DFT results

Within PET-MAD-S 1.6 (machine-learned potential), Ge₃Si₂Sn₃ (Cm) is found to have a bulk elastic modulus of 54 GPa.
MnFe3 (R-3m) was studied in PET-OMat-S (machine-learned potential), where its bulk elastic modulus equals 27 GPa.
In3Al2GaN6 (P31m) was studied in PET-OMat-S (machine-learned potential), where its bulk elastic modulus equals 144 GPa.
Within PBE, CCa₄I₂Te (C2/m) is found to have a bulk elastic modulus of 27 GPa.